Calculated properties

Task: estimate the r2SCAN+rVV10 result for the reaction SiCl4(g) → SiCl3* + Cl* (dissociative adsorption; SiCl3 goes to the C atom and Cl to the Si atom) at an atom of a step's edge and the lower terrace's nearest (bare Si and bare C) on otherwise H-passivated 4H-SiC(000-1) surface with bilayer-high steps (2.62 nm² cell).
Answer: R(Si-C) in the transition-state geometry, new bond 4.00 Å, R(Cl-Si) in the transition-state geometry, new bond 2.40 Å, transition-state interatomic distance of the Si–Cl bond broken in the reaction 2.17 Å and lower bound on the size of the imaginary frequency along the reaction coordinate at the TS 69 1/cm

Q: What does TASK on r2SCAN geometries give for Te-doped Si (Fd-3m, 3.12 at.% substitutional Te, 1.5×10²¹ cm⁻³) (periodic array of neutral dopants, at the undoped r2SCAN lattice, no spin-orbit coupling) (remark: not checked against measurements)?
A: The rigid-band E_F − E_CBM of the pure host at equal electron concentration is 0.536 eV and the D(E_F) for rigid bands of the pure host at matched electron density is 9.9e+21 per eV per cm³.

Task: estimate the PBEsol on r2SCAN geometries result for an W atom dissolved interstitially in amorphous Ta₃₆Si₁₄N₅₀ (relaxed from the largest voids, mean over sites) (remark: not checked against measurements; a learned potential made the glass; the glass settled further at some sites).
Answer: solution energy with bulk tungsten as the reference state 0.80 eV

Task: estimate the HSE06 on r2SCAN geometries result for an interstitial Zn atom in organosilicate glass (SiCOH) with CH3:Si = 1:1 (charge 0, mean over cells' lowest sites) (remark: not checked against measurements; the glass is a bond-switching model).
Answer: solution energy relative to a free Zn atom 0.17 eV

Q: What does r2SCAN on r2SCAN+rVV10 geometries give for the reaction Si-O + HF → Si-F + H-O of one molecule with one Si-O bond in densified amorphous SiO2 (at one 1.65 Å bond picked for a low transition state, with the attacked Si bonded to 4 O, and the leaving O to 2 Si at an angle of 124° to the bond) (remark: not checked against measurements; the glass is a bond-switching model)?
A: The ΔE(free molecule + empty glass → pre-reaction complex) is 0.08 eV.

Task: estimate the RPBE on r2SCAN geometries result for Rh on Ti's site at the I2 stacking fault on (0001) in Ti [P6₃/mmc] (remark: not checked against measurements).
Answer: ΔE_seg (site adjacent to the fault plane, nearest position, negative = segregation favored) -0.081 eV and segregation energy at the lowest-energy site near the fault (negative = bound) -0.172 eV

Task: estimate the harmonic transition-state theory on r2SCAN+rVV10//rev-vdW-DF2 result for the elementary step HI* + * → H* + I* on Mo(110) with 6.2 I/nm² pre-adsorbed (1.12 nm² cell) (remark: the same calculation in rev-vdW-DF2 missed its lab check on clean surfaces' barriers).
Answer: lg(k_fwd/s⁻¹) at 200 °C 12.1, lg(k_fwd/s⁻¹) at 300 °C 12.3, lg(k_fwd/s⁻¹) at 400 °C 12.5 and lg(k_rev/s⁻¹) at 300 °C, site-normalised, unit coverages -7.1

Task: estimate the ωB97X-D3(BJ) result for gaseous SiMe2(NEtMe)⁺ (singlet, cation of: (ethylmethylamido)dimethylsilicon).
Answer: central atom–ligand distance d(Si–C) 1.832 Å, distance between the silicon and nitrogen atoms 1.649 Å, θ(C–Si–C) 122 deg and C–Si–N interatomic angle 119 deg

Q: What does binary-encounter-Bethe (BEB) theory on Hartree-Fock orbitals with an ωB97M-V threshold give for gaseous CuF(vtms) (name: fluoro(vinyltrimethylsilane)copper) (remark: not checked against measurements; its ionization threshold is unsure; Hartree-Fock's electronic state may differ from DFT's)?
A: The maximum total electron-impact ionization cross section is 18.2 Å² and the electron energy at the peak of the ionisation cross section is 92 eV.

Task: estimate the ωB97M-V/SMD//B3LYP-D4 result for the third transition state in the aqueous cleavage of the Si-O bond of Si(NH2)2(OH)-OSiH3 (a cluster model of silicon oxynitride) by H3PO4 (3 further explicit waters, etchant at 1 mol/L, associative path; at this point: Si-O forms).
Answer: Si-O WBO (bond to leaving group) 0.65, IAO atomic charge at the Si centre 1.81 e, intrinsic atomic orbital (IAO) charge of the departing oxygen -1.03 e and Wiberg bond index (WBI) for the incipient Si–O bond 0.21

Q: What does PBE0-D3(BJ)/SMD//B3LYP-D4 give for the cleavage of the Si–Ge bond by aqueous OH⁻ in the Si(GeH₃)F₂-GeH₃ cluster model of SiGe (3 further explicit waters, etchant at 1 mol/L, associative path) (remark: this method missed its lab check; rough, as its top isn't a saddle; ωB97M-V's barriers for Ge and SiGe are far above those from measured etch rates)?
A: The ΔG‡ at 25 °C (maximum rise in G from the reactants or any prior minimum) is 43.9 kJ/mol and the log10 k (Eyring, per bond, k in s⁻¹, 25 °C, 1 M etchant) is 5.1.

Task: estimate the DD-r2SCAN result for antisite Zn on the In sublattice (Zn_In) in InGaZnO₄ [P2/m] (with its cations ordered, in its lowest form at each charge) (remark: the supercell may bias an open shell's anisotropy; not checked against measurements).
Answer: strain derivative of the formation energy in charge state 0 under tensile biaxial strain in the (001) plane 111 meV/% and strain derivative of the defect formation energy under uniaxial tension along [100], charge state 0 16 meV/%

Q: What does DFT (PBEsol) give for wurtzite Al0.83Sc0.17N with Gd on 8.33% of the cation sites (stress-free, one quasi-random Al36Sc8Gd4N48 cell, uniform polarization reversal through the layered hexagonal structure) (remark: not checked against measurements)?
A: The transition-state energy for polarization switching, relative to the initial polar state is 129.6 meV per formula unit and the E_reversed − E_initial (dopants fixed in place) is 3.3 meV per formula unit.

Task: estimate the PBEsol (partly with r2SCAN force constants) + T-matrix and Boltzmann transport result for Zn-site In (In_Zn) in ZnO (charge +1, no free-carrier scattering, 1e20 defects/cm³) (remark: the same calculation in r2SCAN missed its lab check on dopants that give free carriers; the defect's scattering is probably a little low).
Answer: lattice thermal conductivity perpendicular to the c axis at 300 K 35.1 W m⁻¹ K⁻¹ and c-axis lattice thermal conductivity κ_L at 300 K 37.3 W m⁻¹ K⁻¹

Task: estimate the r2SCAN-D4/SMD//B3LYP-D4 result for H₂O₂ + In(OH)₂(PH₂)(H₂O) → H₂O + In(OH)₂(OPH₂)(H₂O) (in water) (undissociated molecules at 1 mol/L in pure water, no explicit solvent) (remark: checked against only a few measurements).
Answer: Gibbs free energy of reaction at 25 °C -287.9 kJ/mol

Task: estimate the DFT (r2SCAN) result for the Ia-3 phase of In₂O₃ in which antimony substitutes for 6.25% of the indium atoms (1.9×10²¹ dopants per cm³) (periodic array of neutral dopants, site beside 6 O, at the undoped r2SCAN lattice, no spin-orbit coupling) (remark: not checked against measurements; one dopant per cell can't show mixed charge states).
Answer: host-band free-carrier density normalised to the dopant density 0.00